Computed values

When Ni2Ge in P63/mmc (at 3 GPa) is calculated with r2SCAN, the length of lattice vector a is 3.963 Å, the c-axis lattice parameter is 5.004 Å, the crystallographic density Dx is 9.271 g/cm3, the avg. NN distance rNN is 2.359 Å, the shortest Ni–X distance (X in the first shell) is 2.288 Å and the longest Ni bond length in the first coordination shell is 2.608 Å. Measurements on Ni2Ge (NiAs type, P63/mmc) at ambient pressure find a = 3.95, c = 5.04 Å.

We ran PBE on InGaAl2Se6 in #146 (+1.2% biaxial strain parallel to (0001)) and found that its length of lattice vector a is 6.713 Å, its c-axis lattice parameter is 17.73 Å, its crystallographic density Dx is 5.127 g/cm3, its avg. NN distance rNN is 2.600 Å, its shortest Se–X distance (X in the first shell) is 2.570 Å and its longest Se bond length in the first coordination shell is 2.855 Å.

We ran r2SCAN+D3(BJ) on Se3Cl2 in #14 (uniaxial strain ε = -1.2% along [100]) and found that its length of lattice vector a is 6.881 Å, its cell length b is 7.961 Å, its c-axis lattice parameter is 10.83 Å, its crystallographic density Dx is 3.932 g/cm3, its avg. NN distance rNN is 2.301 Å and its shortest Se–X distance (X in the first shell) is 2.222 Å.

When Ag5LiF6 in #164 (-1% biaxial strain parallel to (0001)) is calculated with PBE, the length of lattice vector a is 3.111 Å, the c-axis lattice parameter is 19.57 Å, the crystallographic density Dx is 6.684 g/cm3, the avg. NN distance rNN is 2.395 Å, the shortest Ag–X distance (X in the first shell) is 2.492 Å and the longest Ag bond length in the first coordination shell is 2.522 Å.